Calculated properties

With TASK, we obtain for Sb_{S} (site 3 of 3) in CsAgTeS3 (space group P21/c) (substituted fraction x = 1/12) a total spin magnetic moment of the cell of 0.997 μB and a largest on-site spin moment of 0.286 μB. Calculations on neutral v_{Zn} in Fe2ZnAl intermetallic (space group P4/mmm) (supercell of 32 atoms) with DFT (PBEsol) (remark: doubtful) yield a total spin magnetic moment of the cell of 32.85 μB. Calculations on neutral v_{P} in Fr2GeP2 (space group Ibam) (supercell of 30 atoms) with GAM yield a total spin magnetic moment of the cell of 1 μB and a largest on-site spin moment of 0.179 μB. With DFT (PBEsol), we obtain for neutral v_{Si} in MgY2SiO6 (space group R-3) (supercell of 40 atoms) a total spin magnetic moment of the cell of 4 μB and a largest on-site spin moment of 0.423 μB.